[r²SCAN] CaAg2 (Imma), (001) surface, ending in Ca over 2 Ag: workfunction = 2.72 eV